Calculated properties

| crystal | space group | case | method | result |
|---|---|---|---|---|
| V4Al5 | C2/m | (11-3) surface | r2SCAN | E_vac − EF 4.41 eV |
| Sc2GeO5 | C2/c | (10-1) surface plane | r2SCAN | γ_surf 0.93 J m⁻² |